Relaxed structures from a DFT study of the aqueous cleavage of the Ga-As bond of GaCl2(H2O)-AsH2 (a cluster model of GaAs) by HBr; 3 further explicit waters, its parts already together

They can include metastable forms and fragments. Learned potentials proposed many of the starting structures.

An intermediate (1 As, 1 Br, 2 Cl, 1 Ga, 11 H and 4 O atoms, singlet), relaxed in B3LYP-D4 in a continuum of water:
20
pbc="F F F"
O -1.118 -1.687 -0.888
Ga 1.447 2.02 0.152
Cl 0.191 2.43 -1.711
Cl 3.055 0.581 -0.605
As 0.169 1.038 1.981
Br 2.621 4.084 0.578
O -2.251 0.612 -0.642
O 1.015 -1.31 -2.268
O -0.402 -2.321 1.5
H -0.258 -1.548 -1.428
H -0.851 -1.982 0.057
H 1.007 1.706 3.065
H -0.884 2.139 1.976
H -1.116 -2.712 2.03
H -1.584 1.258 -0.955
H -2.349 0.803 0.305
H 1.662 -0.764 -1.776
H 1.478 -2.142 -2.461
H -1.581 -0.776 -0.795
H -0.253 -1.432 1.887

An intermediate (1 As, 1 Br, 2 Cl, 1 Ga, 11 H and 4 O atoms, singlet), relaxed in B3LYP-D4 in a continuum of water:
20
pbc="F F F"
O 0.686 1.79 -0.769
Ga -0.947 0.688 -0.244
Cl -1.893 2.388 0.996
Cl -1.951 1.101 -2.283
As -2.675 -1.052 0.55
Br 2.265 -2.258 0.824
O 0.05 -0.959 -1.17
O 0.248 0.217 1.434
O 3.053 0.713 -0.445
H 0.651 2.074 -1.698
H 1.593 1.362 -0.634
H -2.67 -1.381 2.017
H -2.634 -2.424 -0.063
H -4.114 -0.674 0.338
H -0.274 0.089 2.244
H 0.724 -1.442 -0.627
H 0.507 -0.703 -1.989
H 0.846 -0.572 1.369
H 3.581 1.22 0.192
H 2.955 -0.179 -0.041
